| Compound | Symmetry | Case | Functional | Cell volume per atom [Å³ per atom] |
|---|---|---|---|---|
| AlCNb2 MAX phase | P63/mmc | [0001] axis strained uniaxially by +2.4% | PET-OMAD-S (machine-learned potential) | 14.5 |
| vanadium aluminium carbide MAX phase | P63/mmc | pressure: 6 GPa | DFT (PBEsol) | 11.3 |